Calculated properties

Formula, Symmetry, Functional, Result
C13H19ClO3, P-1, r²SCAN+rVV10, mean Bader basin volume (C) 7.4 Å³; mean Bader basin volume (H) 5.9 Å³; mean Bader basin volume (O) 16.7 Å³; mean Bader basin volume (Cl) 28.7 Å³
C10H12CdN4O4, P-1, r²SCAN+rVV10, mean Bader basin volume (Cd) 14.6 Å³; mean Bader basin volume (C) 9.4 Å³; mean Bader basin volume (O) 16.2 Å³; mean Bader basin volume (N) 12.2 Å³; mean Bader basin volume (H) 5.7 Å³
SnIn4Ag3Sr2, P-4m2, DFT-r2SCAN, mean Bader basin volume (Sr) 21.3 Å³; mean Bader basin volume (Ag) 26.4 Å³; mean Bader basin volume (In) 27.1 Å³; mean Bader basin volume (Sn) 30.1 Å³
VTa3S6, P6_322, DFT-r2SCAN, mean Bader basin volume (Ta) 13.2 Å³; mean Bader basin volume (V) 10.0 Å³; mean Bader basin volume (S) 21.1 Å³
Y3CuAl5, P-62m, DFT-r2SCAN, mean Bader basin volume (Y) 16.6 Å³; mean Bader basin volume (Cu) 22.8 Å³; mean Bader basin volume (Al) 22.0 Å³
SrGd2PdO5, P4/mbm, DFT-r2SCAN, mean Bader basin volume (Sr) 17.3 Å³; mean Bader basin volume (Gd) 13.6 Å³; mean Bader basin volume (Pd) 16.4 Å³; mean Bader basin volume (O) 12.7 Å³
Zn2CuV, P4/mmm, DFT-r2SCAN, mean Bader basin volume (V) 12.4 Å³; mean Bader basin volume (Cu) 12.6 Å³; mean Bader basin volume (Zn) 13.9 Å³
1T-silicon ditelluride, -, r²SCAN+rVV10, mean Bader basin volume (Si) 13.9 Å³; mean Bader basin volume (Te) 34.9 Å³
Ta4CrSe4, Pbam, r²SCAN+rVV10, mean Bader basin volume (Cr) 12.2 Å³; mean Bader basin volume (Ta) 15.3 Å³; mean Bader basin volume (Se) 31.7 Å³
Ba2ScMoO6, P42/mnm, r²SCAN+U, mean Bader basin volume (Ba) 21.5 Å³; mean Bader basin volume (Sc) 8.3 Å³; mean Bader basin volume (Mo) 9.2 Å³; mean Bader basin volume (O) 12.9 Å³
Sc6SeS3, P2_1/m, DFT-r2SCAN, mean Bader basin volume (Sc) 15.1 Å³; mean Bader basin volume (Se) 28.5 Å³; mean Bader basin volume (S) 25.7 Å³
Y3ScMg12, P4/mmm, DFT-r2SCAN, mean Bader basin volume (Y) 23.0 Å³; mean Bader basin volume (Sc) 18.9 Å³; mean Bader basin volume (Mg) 25.6 Å³
Al2GaRh3, P4/mmm, DFT-r2SCAN, mean Bader basin volume (Rh) 19.7 Å³; mean Bader basin volume (Ga) 10.8 Å³; mean Bader basin volume (Al) 5.0 Å³
LaSiBi, Cmcm, r²SCAN+rVV10, mean Bader basin volume (La) 23.6 Å³; mean Bader basin volume (Si) 22.1 Å³; mean Bader basin volume (Bi) 37.7 Å³
Y2Pt2Al, Immm, DFT-r2SCAN, mean Bader basin volume (Y) 15.7 Å³; mean Bader basin volume (Pt) 29.8 Å³; mean Bader basin volume (Al) 12.9 Å³
C10H10N4O, P-1, r²SCAN+rVV10, mean Bader basin volume (C) 9.4 Å³; mean Bader basin volume (H) 5.2 Å³; mean Bader basin volume (O) 20.4 Å³; mean Bader basin volume (N) 13.2 Å³
ScPdCaO4, C2/c, DFT-r2SCAN, mean Bader basin volume (Ca) 11.8 Å³; mean Bader basin volume (Pd) 13.5 Å³; mean Bader basin volume (Sc) 8.4 Å³; mean Bader basin volume (O) 13.7 Å³
Ca2NiIrO6, C2/m, r²SCAN+U, mean Bader basin volume (Ca) 11.6 Å³; mean Bader basin volume (Ni) 8.3 Å³; mean Bader basin volume (Ir) 10.4 Å³; mean Bader basin volume (O) 12.1 Å³
Co3Y4, P-3, DFT-r2SCAN, mean Bader basin volume (Y) 18.4 Å³; mean Bader basin volume (Co) 26.9 Å³
Bi2LuLiK2, Ibam, r²SCAN+rVV10, mean Bader basin volume (K) 25.4 Å³; mean Bader basin volume (Li) 4.5 Å³; mean Bader basin volume (Lu) 19.8 Å³; mean Bader basin volume (Bi) 67.0 Å³
InLa2NaSe4, P2/m, r²SCAN+rVV10, mean Bader basin volume (Na) 10.9 Å³; mean Bader basin volume (La) 22.2 Å³; mean Bader basin volume (In) 28.8 Å³; mean Bader basin volume (Se) 38.9 Å³
SrSiAs2, C2/c, r²SCAN+rVV10, mean Bader basin volume (Sr) 20.2 Å³; mean Bader basin volume (Si) 12.9 Å³; mean Bader basin volume (As) 33.9 Å³
YMg4Ag2, P42/mnm, DFT-r2SCAN, mean Bader basin volume (Y) 19.9 Å³; mean Bader basin volume (Mg) 9.5 Å³; mean Bader basin volume (Ag) 47.7 Å³
MnRu5Ga6, Immm, DFT-r2SCAN, mean Bader basin volume (Mn) 11.5 Å³; mean Bader basin volume (Ru) 16.7 Å³; mean Bader basin volume (Ga) 11.4 Å³
RuMoWV, F-43m, DFT-r2SCAN, mean Bader basin volume (V) 9.8 Å³; mean Bader basin volume (W) 15.7 Å³; mean Bader basin volume (Mo) 15.6 Å³; mean Bader basin volume (Ru) 17.4 Å³
Al2Fe7, P-3m1, DFT-r2SCAN, mean Bader basin volume (Fe) 13.4 Å³; mean Bader basin volume (Al) 7.5 Å³
Na2OHF, P2_1/m, r²SCAN+rVV10, mean Bader basin volume (Na) 8.1 Å³; mean Bader basin volume (O) 17.8 Å³; mean Bader basin volume (H) 2.8 Å³; mean Bader basin volume (F) 17.4 Å³
Fe4NiIr, P21/m, DFT-r2SCAN, mean Bader basin volume (Fe) 11.2 Å³; mean Bader basin volume (Ni) 11.0 Å³; mean Bader basin volume (Ir) 17.4 Å³
Mg3N2, R-3c, DFT-r2SCAN, mean Bader basin volume (Mg) 5.4 Å³; mean Bader basin volume (N) 21.8 Å³
SnNiCoTi, F-43m, DFT-r2SCAN, mean Bader basin volume (Ti) 10.1 Å³; mean Bader basin volume (Co) 14.2 Å³; mean Bader basin volume (Ni) 14.1 Å³; mean Bader basin volume (Sn) 17.9 Å³
Sc4SiTe3, P2/c, DFT-r2SCAN, mean Bader basin volume (Sc) 12.3 Å³; mean Bader basin volume (Si) 32.4 Å³; mean Bader basin volume (Te) 38.0 Å³
Sr2ZnUS5, Cmc21, DFT-r2SCAN, mean Bader basin volume (Sr) 19.0 Å³; mean Bader basin volume (Zn) 13.0 Å³; mean Bader basin volume (U) 19.3 Å³; mean Bader basin volume (S) 29.5 Å³